| formula | symmetry | case | theory | remark | substitution energy E$_{sub}$ [eV] |
|---|---|---|---|---|---|
| NiCo$_{2}$VSi$_{5}$ | P3m1, no. 156 | In incorporated on the Si sublattice (site 1 of 5), on 1 of 20 sublattice sites | r2SCAN-L | doubtful: it includes the strain energy of another functional's geometry | 1.4 |
| Ta4NbC4 | I4/m | B substituting for C, 1 in 16 | r2SCAN+rVV10 | - | 0.3 |
| MgNaSb | P4/nmm, no. 129 | Si incorporated on the Sb sublattice, on 1 of 16 sublattice sites | r2SCAN meta-GGA | - | 2.3 |
| ReVMo$_{2}$S$_{8}$ | Cm, no. 8 | N incorporated on the S sublattice (site 6 of 8), on 1 of 16 sublattice sites | PET-OMat-S (machine-learned potential) | doubtful: it includes the strain energy of another functional's geometry | 1.3 |
| Ga$_{2}$ZnSc$_{3}$ | P$\bar{3}$m1, no. 164 | Pb incorporated on the Ga sublattice (site 2 of 3), on 1 of 12 sublattice sites | PET-OMat-S (machine-learned potential) | - | 0.8 |
| Pt2Al3 | P-3m1 | Zn substituting for Pt, 1 in 18 | r2SCAN meta-GGA | - | 2.5 |
| MgY2 | P4/mmm | Ca substituting for Y (13-fold site), 1 in 16 | optB88-vdW | doubtful: it includes the strain energy of another functional's geometry | 0.2 |
| GaCuLaMg | F$\bar{4}$3m, no. 216 | Pb incorporated on the Mg sublattice, on 1 of 8 sublattice sites | r2SCAN meta-GGA | - | 0.2 |
| Rh$_{4}$YSi$_{2}$ | P4$_{2}$/mnm, no. 136 | Ga incorporated on the Si sublattice, on 1 of 8 sublattice sites | optB88-vdW | doubtful: it includes the strain energy of another functional's geometry | 0.9 |
| Au5Ag | P4/mmm | Pt substituting for Ag, 1 in 4 | AM05 | doubtful: it includes the strain energy of another functional's geometry | 0.2 |
| LaInF6 | Fm-3m | O substituting for F, 1 in 24 | GGA-PBEsol | - | 4.2 |
| InScS$_{2}$ | P6$_{3}$/mmc, no. 194 | Te incorporated on the S sublattice, on 1 of 16 sublattice sites | r2SCAN meta-GGA | doubtful: the cells may differ in a second way, such as a distortion that only some of them made, so their differences needn't come from the stated change | 1.1 |
| K3GeSe3 | C2/m | Pb substituting for Ge, 1 in 4 | r2SCAN+rVV10 | - | 0.9 |
| Al$_{3}$CuAg$_{3}$ | I4mm, no. 107 | Li incorporated on the Ag sublattice (next to 4 Ag, 5 Al and 4 Cu), on 1 of 15 sublattice sites | r2SCAN+rVV10 | - | -0.5 |
| FeRu$_{2}$HfC | P2/m, no. 10 | Zr incorporated on the Hf sublattice, on 1 of 6 sublattice sites | GGA-PBEsol | - | 0.1 |
| L12 Co$_{3}$Ta | Pm$\bar{3}$m, no. 221 | Li incorporated on the Co sublattice, on 1 of 24 sublattice sites | GGA-PBEsol | - | 1.3 |